{"compound": "CsMg4P3", "space_group": "R-3m", "method": "r2SCAN+rVV10", "G [GPa]": 29, "Young's modulus E [GPa]": 72}
{"compound": "Rb2Gd2Sb2Se9", "space_group": "C2/m", "method": "r2SCAN+rVV10", "G [GPa]": 16, "Young's modulus E [GPa]": 41}
{"compound": "Fe5Ni7", "space_group": "C2/m", "method": "r2SCAN+rVV10", "G [GPa]": 72, "Young's modulus E [GPa]": 194}
{"compound": "CaNiAs2", "space_group": "Cmcm", "method": "DFT-r2SCAN", "G [GPa]": 31, "Young's modulus E [GPa]": 83}
{"compound": "NdPt3Al2", "space_group": "P6/mmm", "method": "DFT-r2SCAN", "G [GPa]": 87, "Young's modulus E [GPa]": 221}
{"compound": "Mg2ZnSeS2", "space_group": "Cmc21", "method": "DFT-r2SCAN", "G [GPa]": 23, "Young's modulus E [GPa]": 61}
{"compound": "TbNi2Al", "space_group": "P63/mmc", "method": "DFT-r2SCAN", "G [GPa]": 46, "Young's modulus E [GPa]": 120}
{"compound": "UN", "space_group": "R-3m", "observed": "UN (Fm-3m): Young's modulus = 261.84 GPa (293 K); UN (NaCl type, Fm-3m): shear modulus = 101 GPa", "method": "DFT-r2SCAN", "G [GPa]": 92, "Young's modulus E [GPa]": 237}
{"compound": "LaNi2As2", "space_group": "P4/nmm", "method": "DFT-r2SCAN", "G [GPa]": 58, "Young's modulus E [GPa]": 151}
{"compound": "LiTi4N5", "space_group": "I4/m", "method": "DFT-r2SCAN", "G [GPa]": 201, "Young's modulus E [GPa]": 480}
{"compound": "Er5In2Sb2", "space_group": "Cmce", "method": "r2SCAN+rVV10", "G [GPa]": 36, "Young's modulus E [GPa]": 91}
{"compound": "2H-CuScO2", "space_group": "P63/mmc", "method": "DFT-r2SCAN", "G [GPa]": 49, "Young's modulus E [GPa]": 133}
{"compound": "Zr3TeCl7", "space_group": "P3m1", "method": "r2SCAN+rVV10", "G [GPa]": 9, "Young's modulus E [GPa]": 23}
{"compound": "SrNi2As2", "space_group": "I4/mmm", "method": "r2SCAN+rVV10", "G [GPa]": 32, "Young's modulus E [GPa]": 82}
{"compound": "BaSi", "space_group": "Cmcm", "method": "DFT-r2SCAN", "G [GPa]": 21, "Young's modulus E [GPa]": 53}
{"compound": "ordered Mg0.25Cd0.75Te", "space_group": "P-43m", "method": "DFT-r2SCAN", "G [GPa]": 14, "Young's modulus E [GPa]": 37}
{"compound": "In5Se8", "space_group": "F-43m", "method": "r2SCAN+rVV10", "G [GPa]": 9, "Young's modulus E [GPa]": 25}
{"compound": "rock salt SrPo", "method": "r2SCAN+rVV10", "G [GPa]": 21, "Young's modulus E [GPa]": 51}
{"compound": "MgTe2O5", "space_group": "Pbcn", "method": "r2SCAN+rVV10", "G [GPa]": 42, "Young's modulus E [GPa]": 104}
{"compound": "Na2ZnBr4", "space_group": "Pnma", "method": "r2SCAN+rVV10", "G [GPa]": 7, "Young's modulus E [GPa]": 20}
{"compound": "CoCO3", "space_group": "R-3c", "method": "r2SCAN+U", "G [GPa]": 61, "Young's modulus E [GPa]": 160}
{"compound": "Y2IrO6", "space_group": "P21/c", "method": "r2SCAN+rVV10", "G [GPa]": 46, "Young's modulus E [GPa]": 118}
{"compound": "Na6Mo10O33", "space_group": "P-1", "method": "DFT-r2SCAN", "G [GPa]": 22, "Young's modulus E [GPa]": 55}
{"compound": "RuPt3", "space_group": "P4/mmm", "method": "DFT-r2SCAN", "G [GPa]": 109, "Young's modulus E [GPa]": 291}